Simulation summary

Calculations on LaCr2Si2C [P4/mmm, #123] (-1% uniaxial deformation along [001]) with HSE yield a calculated E_gap of 0.00 eV.
When unstrained YNi2B2C (I4/mmm) is measured, the band gap is 0 eV (a metal, no gap). Calculations on YNi2B2C [I4/mmm] (+2.4% biaxial strain in the (100) plane) with r²SCAN yield a calculated E_gap of 0.00 eV.
Calculations on Bi2OSe2 [Cmc21, #36] with r2SCAN0+SOC yield a calculated E_gap of 1.56 eV.
Calculations on LaTiAu2Zn [I-4m2, #119] with HSE yield a calculated E_gap of 0.00 eV.
With HISS+SOC, we obtain for RbCsAg3AuP2 [Cm, #8] a calculated E_gap of 1.67 eV.
With WC, we obtain for InSbV2O8 [P2, #3] (lattice parameters set to BiSbV2O8 values) a calculated E_gap of 1.92 eV.
With DD-RSH-CAM, we obtain for K2MgGeSe4 [I-42m, #121] a calculated E_gap of 3.77 eV.
Calculations on ordered Sn0.3Si0.7 [I-4m2, #119] (at 0.5 GPa) with HISS (remark: doubtful) yield a calculated E_gap of 0.25 eV.
With r2SCAN+rVV10, we obtain for Ca2NiN2 [C2/m, #12] a calculated E_gap of 0.00 eV.
Calculations on MoV2TaC4 [R3m, #160] with r2SCAN+SOC yield a calculated E_gap of 0.00 eV.
In experiments on GaP (F-43m), the band gap is 2.26 eV (approximate). Calculations on zinc blende gallium(III) phosphide [F-43m, #216] with GGA-PBEsol yield a calculated E_gap of 1.45 eV.
With HSE, we obtain for ScW2Si2 [P4/mbm] a calculated E_gap of 0.00 eV.